Computed values

Q: What does r2SCAN on HSE06 geometries give for B on Al's site next to Hf on Al's site in wurtzite AlN [P63mc] (charge 0, spin 1/2, about C1 symmetry, nucleus: N with 1 B at 1.58 Å, 2 Al at 1.94 to 1.95 Å and 1 Hf at 2.09 Å, 2.09 Å from the atom with the most spin) (remark: in a test radical the isotropic part was over 25% off the all-electron value)?
A: The isotropic ¹⁴N hfcc is 22.9 MHz and the ¹⁴N anisotropic hyperfine constant b (A∥ = a + 2b) is 1.77 MHz.